DFT results

## amorphous HfO2 with an OH surface density of 6.7 per nm², recoil ejection of Hf(OH) from the surface, single trajectory, 14.71 eV kick to the whole Hf(OH) group along the outward normal (6 Hf-O surface bonds, Hf 2.22 Å below the topmost atom), 1.19 nm² cell at 0 K, fragment taken as the kicked atoms with the ligands they carried, less any lost on the way
r2SCAN molecular dynamics results
remark: may be off, as the trajectory didn't conserve energy well; a learned potential made the glass
peak restoring force F_max on the ejecting fragment: 6.88 eV/Å
rise of the departing fragment at the greatest force: 2.63 Å

## amorphous oxide of Ga and Zn in the atomic ratio 1:5, Zn atom (bonded to 3 O and 1 H; to 4 O without the defect; 1.66 Å from the defect) at an O vacancy holding one H (charge -1; as H on metal; the missing O was bonded to 5 Zn; nearest metals Zn at 2.0 Å, Zn at 2.0 Å, Zn at 2.2 Å, Zn at 2.4 Å and Zn at 2.5 Å)
HSE06 on r2SCAN geometries results
remark: such values missed their lab check; a learned potential made the glass; it may ionize in a larger cell; metals trap two of the electrons, and in HSE06 such forms are almost never as stable as charge +1
⁶⁷Zn quadrupole coupling constant (C_Q): 17.2 MHz

## tetragonal AlTiN2 (space group No. 141), substitutional Rh on the N site, ordered phase of the alloy
r2SCAN meta-GGA results
QTAIM atomic charge q(Rh): -1.75 e
local magnetic moment on Rh: 0 μB
relaxation volume: 16.0 Å³
closest Rh-Al contact: 2.16 Å
closest Rh-Ti contact: 2.27 Å
closest Rh-N contact: 2.45 Å

## freestanding (100) film of cubic-phase CeO2 (fluorite, space group Fm-3m) with a thickness of 6 cation layers, 1 HCl adsorbed on each surface per 29 Å² cell
r2SCAN+rVV10 results
remark: the same calculation in HSE06 missed its lab check; sensitive to the arrangement of H; the k-mesh can miss a band edge
ionization energy from the bulk VBM averaged over both surfaces: 8.22 eV

## hexagonal NbN (space group No. 187), rhenium impurity atoms dissolved, chemical potentials bounded by the elemental phases or spontaneous vacancy formation, competing compounds not considered
PBEsol on r2SCAN geometries results
remark: not checked against measurements
activation energy for interstitial diffusion at equilibrium under Nb-rich conditions, referenced to the most stable site: 11.26 eV
activation energy for interstitial diffusion at equilibrium under N-rich conditions, referenced to the most stable site: 13.92 eV

## amorphous oxide of In and Zn in the atomic ratio 1:2, O atom (bonded to 3 In and 2 Zn at 2.15 to 2.53 Å), defect-free, melt-quenched sample 7
r2SCAN meta-GGA results
remark: such values missed their lab check; a learned potential made the glass
oxygen-17 quadrupolar coupling C_Q: -1.62 MHz
EFG asymmetry parameter η: 0.70

## reaction Ni(dmap)2* → Ni(dmap)* + dmap* on Ni/Si-terminated NiSi(111) precovered with 2.6 H per nm², 1.54 nm² cell, dmap: 1-dimethylamino-2-propoxide
harmonic transition-state theory on r2SCAN+rVV10//rev-vdW-DF2 results
remark: the same calculation in rev-vdW-DF2 missed its lab check on clean surfaces' barriers; may be too fast, as any rise to the separated fragments isn't counted
log10(k_f/s⁻¹) at 200 °C: 8.0
log10(k_f/s⁻¹) at 300 °C: 8.9
log10(k_f/s⁻¹) at 400 °C: 9.5
log10 of the reactive sticking probability at 300 °C, assuming no blocking by the layer: 0.0

## InGaZnO4, recoiling O atom, layered, Ga/Zn-ordered structure, axes b < a < c, bonded to 2 Ga and 2 Zn, 182-atom cell at 0 K, kicked about 3° off [010], 33° from pointing at a bonded neighbour, on a line that passes 0.2 Å from the O atom 3.3 Å ahead, one trajectory after a recoil of 17.2 eV
r2SCAN meta-GGA results
remark: not checked against measurements; may be off, as a trajectory didn't conserve energy well; may depend on the k-points and the cell's size
trajectory maximum of E_pot − E_pot(perfect crystal): 13.26 eV

## zinc-blende ZnSe (space group F-43m), Cl on Se's site next to N on Se's site, charge 0, atom: Zn with 1 N at 1.92 Å and 2 Se at 2.47 Å, 1.9 Å from the defect
r2SCAN meta-GGA results
ground-state Bader charge of Zn: 0.91 e
Zn Bader charge variation ΔQ with respect to the perfect lattice: 0.10 e

## β-Si3N4, substitutional Cd on the Si site, q = -2, without phonon-carrier scattering, orientational average
PBEsol (partly with r2SCAN force constants) + T-matrix and Boltzmann transport results
remark: the same calculation in r2SCAN missed its lab check on dopants that give free carriers; the defect's scattering is probably a little low; rough, as it's largely extrapolated to long waves; this method makes the pure crystal's conductivity far too high
phonon heat conductivity for 1 × 10²¹ defects per cubic centimeter at 300 K: 14.2 W/mK

## cubic GaSb (space group No. 216), recoil event initiated on the gallium sublattice, E_recoil = 7.57 eV, single run, T = 0 K, N = 144 atoms, CN = 4 (Sb), PKA direction [-1 1 0.2], 43° off the PKA→Sb bond vector, impact parameter b = 0.6 Å to Ga 4.3 Å ahead
RPBE on r2SCAN geometries results
remark: not checked against measurements
trajectory maximum of E_pot − E_pot(perfect crystal): 5.70 eV

## amorphous In-Ga oxide (In:Ga = 3:1), O atom (bonded to 2 In and 1 Ga; to 3 In and 1 Ga without the defect; 2.85 Å from the defect) at an O vacancy holding one H (charge +1; as H on metal; the missing O was bonded to 3 In and 1 Ga; nearest metals Ga at 1.8 Å, In at 2.2 Å, In at 2.3 Å, In at 2.8 Å and Ga at 3.4 Å)
r2SCAN meta-GGA results
remark: such values missed their lab check; a learned potential made the glass
oxygen-17 quadrupolar coupling C_Q: 3.90 MHz
EFG asymmetry parameter η: 0.46

## B1-phase ZnS with Ca occupying 33.3% of cation sites, σ = 0, single SQS configuration, Zn32Ca16S48
HSE06 on r2SCAN+rVV10 geometries results
remark: the same calculation in r2SCAN+rVV10 missed its lab check
E − E_wz: 198.9 meV per formula unit

## cubic C (space group No. 227), Mg–vacancy complex (Mg_{C}–V_{C}), charge -2, spin 1, about D3d symmetry, nucleus: C with 4 C at 1.50 to 1.55 Å, 1.5 Å from the atom with the most spin, mean of 12 alike
r2SCAN on HSE06 geometries results
remark: in a test radical the isotropic part was over 25% off the all-electron value
isotropic HFCC for ¹³C: -3.07 MHz
anisotropic ¹³C HFC A_aniso (A∥ = A_iso + 2A_aniso): 0.73 MHz

## HCHO* dissociation to HCO* + H* on PF3/Mo(110) with 3.6 PF3 species/nm², simulation cell of 1.12 nm² in the surface plane
optB88-vdW//rev-vdW-DF2 results
remark: the same calculation in rev-vdW-DF2 missed its lab check on clean surfaces' barriers
transition-state energy relative to the adsorbed reactant: 0.42 eV
E_TS − E(separately adsorbed products): 0.79 eV
transition-state destabilization relative to the clean surface, both energies referenced to the gas (positive = less stable): -0.09 eV

## α-AlF3(01-12) with one added AlF3 unit, reaction Al* + DME(g) → Al(DME)* (DME = 1,2-dimethoxyethane) at the added Al atom (originally bonded to 5 F), 1.92 nm² cell
HSE06-D3(BJ)//r2SCAN+rVV10 results
remark: not checked against measurements; a state may be metastable
reaction energy of ligand uptake: -1.89 eV